DFT results

Within DD-PBE0 on HSE06 geometries, the Sn_Ga–V_Zn pair in IGZO (P2/m) (Ga and Zn ordered in rows, charge 0, spin 1/2, about C1 symmetry, nucleus: In with 6 O at 2.13 to 2.21 Å, 2.2 Å from the atom with the most spin) (remark: this charge is never the stable one; the isotropic part lacks core polarization) is found to have a Fermi contact hyperfine parameter a of ¹¹⁵In of -131 MHz and a ¹¹⁵In anisotropic HF coupling A_aniso (A∥ = A_iso + 2A_aniso) of -0.93 MHz.
Within HSE06 hybrid DFT, the Ga_In–V_In pair in bixbyite indium(III) oxide (Ia3̄) (charge 0, spin 1/2, on the In site with 6 O at a mean 2.19 Å and the In site with 6 O at a mean 2.19 Å, about C1 symmetry, nucleus: In with 6 O at 2.09 to 2.49 Å, 2.49 Å from the atom with the most spin) (remark: the isotropic part lacks core polarization) is found to have a Fermi contact hyperfine parameter a of ¹¹⁵In of -30.6 MHz and a ¹¹⁵In anisotropic HF coupling A_aniso (A∥ = A_iso + 2A_aniso) of 0.62 MHz.